WRhPt3Ni (Cmcm), (110) surface, 8.1 Å film by AM05 (remark: doubtful: it includes the strain energy of another functional's geometry) -> surface energy γ 2.72 J/m^2
ZrIr (Cmcm), (001) surface, 4.3 Å film by DFT (LDA) (remark: doubtful: it includes the strain energy of another functional's geometry) -> surface energy γ 2.36 J/m^2
AuSn2Sb(11-20) surface (R3m), d_slab = 6.2 Å by BEEF-vdW (remark: doubtful: it includes the strain energy of another functional's geometry) -> surface energy γ 0.43 J/m^2
V6Fe7(10-11) surface (R-3m), d_slab = 7.8 Å by DFT-PBEsol (remark: doubtful) -> surface energy γ 3.24 J/m^2
Co2PtNi2(10-11) surface (R-3m), d_slab = 8.9 Å by DFT-r2SCAN -> surface energy γ 2.07 J/m^2
IrRh4Al5 (P4/mmm), (101) surface, 11.7 Å film by SevenNet-l3i5 (machine-learned potential) -> surface energy γ 2.05 J/m^2
La3Cu2Sn2 (Immm), (100) surface, 4.4 Å film by DFT-PBEsol -> surface energy γ 1.06 J/m^2
IrRhIn2(110) surface (Fm-3m), d_slab = 4.5 Å by PET-MAD-S 1.6 (machine-learned potential) -> surface energy γ 1.37 J/m^2